First-principles data

Calculations on the (11-20) surface of Br6CsPbTl (space group P312) (3.8 Å thick film) with GGA-PBEsol yield an electron affinity of 4.52 eV.
With optPBE-vdW, we obtain for the (101) surface of FeNaP (space group P4/nmm) (16.4 Å thick film) a net moment of 0.09 μB per atom.
With r²SCAN, we obtain for an indium-on-gold substitution (site 6 of 7) in Au13Cu2 (space group P-1) (1 out of 26) a lattice constant a of 5.036 Å, a lattice constant b of 7.029 Å, a lattice constant c of 7.610 Å, a mean distance from the doped site to its 12 nearest neighbours of 2.896 Å and a change in volume per atom of 0.502 %.
With HSE03, we obtain for the (100) surface of AgCu2Pt (space group I4/mmm) (4.0 Å thick film) a work function of 4.55 eV.
With GGA-PBEsol, we obtain for the (100) surface of O2Te (space group Fdd2) (9.7 Å thick film) an electron affinity of 3.55 eV.
With PET-OMat-S (machine-learned potential), we obtain for a neutral Ga interstitial in ScInGaN3 (space group Cm) (36-atom cell, from the pure elements) a defect formation energy of 3.65 eV.
With optB88-vdW, we obtain for the (001) surface of Ge4Ir (space group Ccce) (11.4 Å thick film) (remark: doubtful: it includes the strain energy of another functional's geometry) a surface energy of 1.18 J/m².
With r²SCAN, we obtain for BaGaO8P2 (space group C2/m) a density of states within about 0.4 eV of the Fermi level of 0.680 states/eV per atom.
Calculations on a neutral arsenic-site vacancy (site 2 of 3) in Al6As5Sb (space group C222) (simulation box of 24 atoms) with HSE yield a calculated widest gap near the Fermi level of 0.498 eV and a calculated gap between filled and empty levels of 0.000 eV.
With r²SCAN, we obtain for keatite (O2Si) an energy of formation of -3.01 eV per atom. As measured, O2Si (α-quartz) has a formation enthalpy of -910.7 kJ/mol (298 K, assessed for consistency with phase equilibria).
With SOGGA, we obtain for an aluminum-on-cadmium substitution in ordered CdSnAs0.5Sb1.5 (space group C2) (1 out of 8) a calculated gap between filled and empty levels of 0.000 eV.
With GGA-PBEsol, we obtain for Co2WGe2 (space group Fmmm) a density of states within about 0.4 eV of the Fermi level of 0.849 states/eV per atom, a shear modulus (Hill average) of 42.39 GPa, a Young's modulus (Hill average) of 119.3 GPa, a Poisson's ratio (Hill average) of 0.408, a longitudinal speed of sound in a polycrystal of 4.908 km/s and a transverse speed of sound in a polycrystal of 1.938 km/s.
Calculations on a neutral magnesium-site vacancy in Ag3Mg3Pd2 (space group P-62m) (simulation box of 24 atoms) with r²SCAN yield a mean outward shift of the defect site's first shell of neighbours of -0.043 Å and a largest shift of a host atom of 0.076 Å.
With GGA-PBEsol, we obtain for NiRu4Y5 (space group P4/mmm) a volume of 18.8 Å³ per atom.
With r2SCAN+D4, we obtain for the (11-20) surface of AuCuGa2O4 (space group P-6m2) (7.5 Å thick film) an ionization potential of 4.67 eV.
With r2SCAN+D3(BJ), we obtain for a neutral N vacancy in In4NP3 (space group Pmm2) (32-atom cell) (remark: doubtful: the moment doesn't fit the electron count, so bands are partly filled on this k-mesh) a calculated gap between filled and empty levels of 0.000 eV.